Within r2SCAN with semicore states, a Zn atom (bonded to 4 O at 1.93 to 2.04 Å) (the lower in coupling of 2 such) in amorphous indium zinc oxide with an atomic In:Zn ratio of 1:5 (sample 6, generated by quenching, no defect introduced) (remark: such values missed their lab check; a learned potential made the glass) is found to have a ⁶⁷Zn quadrupolar coupling constant C_Q of -21.6 MHz.
Within r2SCAN, a Zn atom (bonded to 3 O; to 4 O without the defect; 1.79 Å from the defect) at an O vacancy (charge +2; the missing O was bonded to 1 Ga and 2 Zn; nearest metals Zn at 1.8 Å, Zn at 1.8 Å, Ga at 2.9 Å, Zn at 3.1 Å and Zn at 3.5 Å) in amorphous gallium zinc oxide with an atomic Ga:Zn ratio of 1:5 (remark: such values missed their lab check; a learned potential made the glass) is found to have a ⁶⁷Zn quadrupolar coupling constant C_Q of 57.3 MHz and a ηQ of 0.20.
A Zn atom (with a share of the trapped electrons; neighbours O at 1.92, 2.04 and 2.37 Å; nearest metal Ga at 2.51 Å; 3.38 Å from the defect) at interstitial H (charge -1; as a hydroxyl; nearest metals Zn at 2.5 Å, Ga at 2.5 Å, Zn at 2.5 Å, Ga at 2.6 Å and Ga at 3.0 Å) in amorphous gallium zinc oxide with an atomic Ga:Zn ratio of 1:1 was studied in LAK on r2SCAN geometries (remark: such values missed their lab check; a learned potential made the glass; metals trap two of the electrons; includes a lasting rearrangement of the glass), where its ⁶⁷Zn quadrupolar coupling constant C_Q equals 31.1 MHz and its ηQ equals 0.80.
Within HSE06 on r2SCAN geometries, a Zn atom (bonded to 5 O; 3.74 Å from the defect) at an O vacancy holding one H (charge -1; as H on metal; the missing O was bonded to 1 Ga and 3 Zn; nearest metals Zn at 1.7 Å, Ga at 1.9 Å, Zn at 1.9 Å, Zn at 2.0 Å and Zn at 3.5 Å) in amorphous gallium zinc oxide with an atomic Ga:Zn ratio of 1:2 (remark: such values missed their lab check; a learned potential made the glass; it may ionize in a larger cell; metals trap two of the electrons, and in HSE06 such forms are almost never as stable as charge +1) is found to have a ⁶⁷Zn quadrupolar coupling constant C_Q of 32.7 MHz.